| crystal | space group | system | method | remark | result |
|---|---|---|---|---|---|
| GaInZn4O7 | P63/mmc | (0001) plane strained biaxially by +2.4% | r2SCAN | - | strain normal to the (0001) plane -2.090 % |
| Cd2Ge2AsP3 | C2 | [100] axis strained uniaxially by +2% | r2SCAN | without LO-TO splitting | top optical phonon 365 cm-1 |
| CuBaGe | P-6m2 | - | mBEEF | - | energy of formation -0.4 eV/atom |
| Zn2SbTe | Amm2 | - | rev-vdW-DF2 | - | density of states within about 0.2 eV of the Fermi level 0.352 states/eV per atom; mean Fermi velocity 7.778 10⁵ m/s |